Within r²SCAN+rVV10, P$_2$S$_8$Zn$_3$ [P$\bar{4}$n2] is found to have a heat of formation of -0.58 eV per atom.
Within HSE06, Al$_3$Fe [P4$_2$/mnm] is found to have a computed lowest direct bandgap of 1.39 eV.
O$_{32}$PdSn$_4$Sr$_{23}$ [Cmmm] was studied in r²SCANh, where its heat of formation equals -2.68 eV per atom.
the Ge$_3$Sn(103) surface [P$\bar{4}$m2] was studied in r2SCAN, where its surface formation energy equals 0.87 J/m².
Within HSE06, Al$_2$O$_5$V [Cmcm] is found to have a V/N of 10.0 Å3/atom.
L12 PdCu3 [Pm-3m] was studied in r2SCAN, where its G-modulus equals 52 GPa and its Young's modulus of elasticity equals 142 GPa.
CoGaLa$_2$O$_6$ [Pmma] was studied in r²SCAN+rVV10, where its magnetization M equals 0.00 μB per atom.
CrGeS3 [R-3] was studied in HSE06, where its computed lowest direct bandgap equals 2.51 eV.
Within r2SCAN, the C$_4$Sc$_5$Zr(131) surface [C2/m] is found to have a surface formation energy of 1.31 J/m².
BaO$_4$Se [I4$_1$/a] was studied in r2SCAN, where its calculated density equals 4.88 g cm⁻³, its E$_{compound}$ − E$_{competing}$ phases equals 23 meV atom⁻¹ and its atomization energy per atom equals 4.51 eV per atom.
phenacite-type Ge$_3$N$_4$ was studied in an optimally tuned hybrid (PBE-based), where its tuned percentage of short-range HF exchange equals 21.6 % and its quadratic spread of the Wannier function used to tune the functional equals 1.30 Å².
The (10-14) surface of Ti4ZnN2 [R-3m] was studied in r2SCAN, where its surface formation energy equals 1.98 J/m².